Computed values

Crystal & Space group & System & Functional & Remark & ⁶⁷Zn HFC tensor eigenvalue of least magnitude [MHz] & Principal component of A(⁶⁷Zn) with the second-largest absolute value [MHz] & ⁶⁷Zn HFC tensor eigenvalue of greatest magnitude [MHz] \\
\hline
zinc(II) oxide & - & substitutional Li impurity at the Zn site paired with an O vacancy, charge 0, spin 1/2, about Cs symmetry, nucleus: Zn with 3 O at 1.93 to 1.94 Å, 3.27 Å from the atom with the most spin & HSE & this charge is never the stable one; the isotropic part lacks core polarization & 82.3 & 82.5 & 101 \\
zinc-blende GaAs & F-43m & Zn on Ga's site next to a vacancy of As, charge -1, spin 1/2, about Cs symmetry, nucleus: Zn with 3 As at 2.39 to 2.40 Å, part of the defect, 4.12 Å from the atom with the most spin & HSE & this charge is never the stable one; the isotropic part lacks core polarization & -0.52 & -0.68 & -0.70 \\